With PBEsol, we obtain for tetragonal Ti₃FeRh₂ (space group P4/mmm, tetragonal) (in the Zr₃FeRh₂ lattice) a near-Fermi-level density of states (DOS, window half-width ≈ 0.2 eV) of 1.099 states/eV per atom, a DOS spin polarization near EF of 13.82 % and a max. atomic spin moment ms of 1.712 Bohr magnetons.